Computed values

According to r²SCAN+rVV10, the reaction Mo(cht)(CO)3 → C10H7MoO3* + H* (by C-H scission, on the surface's metal atoms; Mo(cht)(CO)3 = tricarbonyl(cycloheptatriene)molybdenum) at a full inhibitor layer of acetic acid (bound by AcOH → C2H3O2* + ½ H2; 5.6 per nm²), less one molecule per cell, on bare (100) face of TiN (A = 1.78 nm² per cell) has a Bader charge of the reacting Ti atom at the transition state of 1.87 e, a Bader charge of the reacting C atom at the transition state of -0.35 e and a Bader charge of the reacting H atom at the transition state of -0.19 e.